Within HSE, a complex of a Mg substitutional on Al and a Zn substitutional on Al (Mg<sub>Al</sub>–Zn<sub>Al</sub>) in wurtzite AlN (charge +1, spin 3/2, about C1 symmetry, nucleus: Al with 4 N at 1.87 to 1.91 Å, 1.91 Å from the atom with the most spin, mean of 2 alike) (remark: the ground state is unsure; the isotropic part lacks core polarization) is found to have an isotropic hyperfine parameter a for ²⁷Al of -8.52 MHz and a ²⁷Al dipolar hyperfine coupling b (A<sub>∥</sub> = a<sub>iso</sub> + 2b) of 0.37 MHz.